First-principles data

Ia-3 Lu2O3(110) on F-43m BeSe(110) by r2SCAN+rVV10 with HSE06 band edges → valence offset (film less substrate) -2.63 eV, conduction offset (film less substrate) -0.253 eV
Pna21 ZnCl2 (010)/Cmcm InI (001) stack, fit 2 by r2SCAN+rVV10 with HSE06 band edges → valence offset (film less substrate) -2.98 eV, conduction offset (film less substrate) 1.17 eV
Si (111)/TiN interface by r2SCAN with HSE06 band edges (remark: this method failed a lab check: a barrier's change between two nitrides or other such compounds on Si or Ge) → electron barrier 0.463 eV, hole barrier 0.656 eV [expt.: TiN on Si: Schottky barrier for electrons 0.49 eV ((100) face, n-type, I-V), Schottky barrier for holes 0.57 eV ((111) face, p-type, I-V)]
P21/m Bi2In4S9(001) on F-43m AlSb(110) by r2SCAN+rVV10 → work of separation 0.790 J/m², shortest distance across 2.30 Å, interface dipole -0.404 eV